r²SCAN+rVV10 run on barium sulfate (001) with a nickel(001) overlayer (remark: this method failed a lab check: a work of adhesion's change between two substrates) finished: work of separation = 0.67 J/m², work of adhesion (at most twice the metal's surface energy) = 0.67 J/m², contact angle = 140 degrees
r²SCAN with HSE06 band edges run on copper monotelluride/zinc oxide (10-10) (remark: this method failed its lab check) finished: electron barrier = 0.46 eV, hole barrier = 2.03 eV
r2SCAN run on O as an interstitial at the interface of ZrSi2(010) on Si(001), 1.69×10¹⁴ per cm² (remark: the contact is strongly strained; an idealized interface; this method failed its lab check) finished: segregation energy (from the interior of Si) = -0.22 eV, segregation energy (from the interior of ZrSi2) = -0.93 eV, partition energy (inside ZrSi2 less inside Si) = 0.71 eV
r²SCAN+rVV10 run on anatase-type titanium dioxide (001) with a rhodium(001) overlayer (remark: this method failed a lab check: a work of adhesion's change between two substrates) finished: work of separation = 1.81 J/m², work of adhesion (at most twice the metal's surface energy) = 1.81 J/m², contact angle = 114 degrees